[r²SCAN+U] CuO (cupric oxide) (C2/c), temperature: 300: four-phonon contribution to the total scattering rate of heat-carrying phonons at 300 K (BTE, r2SCAN+U) = 7.2 %, mean free path at which the normalized cumulative κph reaches 0.5 at 300 K in r²SCAN+U BTE calculations = 84.0 nm, Δκ_lat/κ_lat on full isotopic enrichment of every element (r2SCAN+U, 300 K) = 3.6 %